First-principles data

r²SCAN+rVV10 gives hexagonal Hf3Al3C5 (0001) with a rhombohedral PtCoO2 (0001) overlayer an ideal work of separation of 5.24 J/m^2, a minimum interfacial distance of 2.31 Å and a work function of PtCoO2 minus that of Hf3Al3C5 of 1.82 eV.
r²SCAN+rVV10 predicts that P63/mcm Ti5Si3(0001) on C2/c MgGeO3(11-1) has a minimum interfacial distance of 1.81 Å and an interface dipole (ID) of -1.52 eV.